Calculated properties

formula & system & functional & remark & result \\
\hline
hydroxylated α-cristobalite SiO2(101) (4.9 OH/nm², single silanols) & etch step (*O)SiF3 + HBr(g) → *OH + SiBrF3(g) (HBr breaking the last Si-O back bond; once the site has reacted with 2 HF), 1.63 nm² slab model & transition-state theory on HSE06-D3(BJ)//r²SCAN+rVV10 & r2SCAN+rVV10 missed its lab check on barriers; a higher saddle may lie on the way; the saddle covers only a later part of the step & decadic logarithm of the barrier-crossing frequency per vacant site in s⁻¹ from the gas at 1 Torr and 25 °C -15.4; decadic logarithm of the barrier-crossing frequency per vacant site in s⁻¹ from the gas at 1 Torr and 250 °C -8.0; decadic logarithm of the barrier-crossing frequency per vacant site in s⁻¹ from the gas at 1 Torr and 600 °C -4.0; log₁₀ k at 25 °C (barrier crossing from the start of the path, k in s⁻¹) -10.1; log₁₀ k at 250 °C (barrier crossing from the start of the path, k in s⁻¹) -0.1; log₁₀ k at 600 °C (barrier crossing from the start of the path, k in s⁻¹) 5.2 \\
chlorine-terminated Si(110) surface & reaction GeCl2(g) + Cl* → GeCl3* (insertion in a surface bond) at a surface Si atom, lateral cell area of 1.25 nm² & transition-state theory on HSE06-D3(BJ)//r²SCAN+rVV10 & not checked against measurements; includes the strain of a crowded layer & log10 of the number of barrier crossings per second per free site from the gas at 1 Torr, 400 °C -11.2; log10 of the number of barrier crossings per second per free site from the gas at 1 Torr, 600 °C -8.3; log10 of the number of barrier crossings per second per free site from the gas at 1 Torr, 800 °C -6.5; log10 of the number of barrier crossings per second per free site from the gas at 1 Torr, 1000 °C -5.2; log10 of the rate constant in s⁻¹ from the adsorbed state at 400 °C -3.6; log10 of the rate constant in s⁻¹ from the adsorbed state at 600 °C -0.1 \\